{"formula": "interstitial H at the (103)[010] symmetric tilt grain boundary in C11b MoSi₂", "case": "one impurity atom per 0.99 nm²", "xc": "DFT (PBEsol)", "remark": "not checked against measurements", "lowest segregation energy relative to an interstitial site in bulk MoSi₂ (negative = favored) [eV]": 0.04}
{"formula": "interstitial B at the metastable form of the coincidence interface of tetragonal MoSi2(110) with O-terminated α-quartz SiO2(0001)", "case": "most stable interstitial site, one solute atom per 1.59 nm², matched at 9:7 surface cells, rotated by 19°, SiO₂ strained by 4.4% and 4%", "xc": "r2SCAN meta-GGA", "remark": "not checked against measurements; an idealized interface, with no sites tried inside the SiO2; the partner has distorted; the clean interface may be only metastable; the host has moments that may be an artifact", "segregation energy referenced to an interstitial site in bulk MoSi₂ (negative values favor segregation) [eV]": -2.08}